First-principles data

hexagonal Ga2Ru9Lu3B4 [P6/mmm, #191]
functional: DFT-r2SCAN
magnetic moment per atom: 0.19 μ_B/atom

SrCa2CrO5 [I4/mcm]
functional: DFT-PBE
magnetic moment per atom: 0.00 μ_B/atom

MnNi6BeTe [Amm2]
functional: r2SCAN+rVV10
remark: the magnetic order is undecided
magnetic moment per atom: 0.69 μ_B/atom

trigonal Mg2SrN2 [P-3m1, #164]
functional: DFT-PBE
magnetic moment per atom: 0.00 μ_B/atom

orthorhombic SbSeI [Pnma, #62]
functional: optB86b-vdW
magnetic moment per atom: 0.00 μ_B/atom

monoclinic ThInF7 [C2, #5]
functional: DFT-HSE06
magnetic moment per atom: 0.00 μ_B/atom

LaCuSb2 [P4/nmm]
functional: DFT-r2SCAN
magnetic moment per atom: 0.00 μ_B/atom

orthorhombic NaClO4·H2O [Pna21, #33]
functional: r2SCAN+rVV10
magnetic moment per atom: 0.00 μ_B/atom

orthorhombic Li2Co2S3O12 [I222, #23]
functional: r2SCAN+U
magnetic moment per atom: 0.00 μ_B/atom

tetragonal SnHg2Se4 [I-4, #82]
functional: r2SCAN+rVV10
magnetic moment per atom: 0.00 μ_B/atom

orthorhombic Bi2RbF7 [Cmm2, #35]
functional: DFT-r2SCAN
magnetic moment per atom: 0.00 μ_B/atom

cubic CoCaF6 [Fm-3m, #225]
functional: r2SCAN+U
magnetic moment per atom: 0.12 μ_B/atom

tetragonal Co2Rb5F12 [P4/m, #83]
functional: r2SCAN+U
remark: the magnetic order is undecided
magnetic moment per atom: 0.26 μ_B/atom

orthorhombic Fe2MnO4 [Cmcm, #63]
functional: r2SCAN+U+rVV10
magnetic moment per atom: 0.00 μ_B/atom
experiment: Fe2MnO4 (spinel, Fd-3m): saturation moment per atom 0.643 μB (0 K)

scheelite-type ZnCaF4
functional: DFT-PBE
magnetic moment per atom: 0.00 μ_B/atom

orthorhombic MoVCrO6 [Pmn21, #31]
functional: r2SCAN+U
magnetic moment per atom: 0.56 μ_B/atom